With transition-state theory on RPBE//r²SCAN+rVV10, we obtain for the etch step (*Si)SiF3 → *SiF + SiF2(g) (SiF2 leaving) on Si(111) whose top-layer Si atoms each carry one H (1.15 nm² cell) (remark: r2SCAN+rVV10 missed its lab check on barriers; the products lie above the transition state) a log10(k/s⁻¹) for barrier crossing at 25 °C of -21.9, a log10(k/s⁻¹) for barrier crossing at 250 °C of -6.8 and a log10(k/s⁻¹) for barrier crossing at 600 °C of 1.3.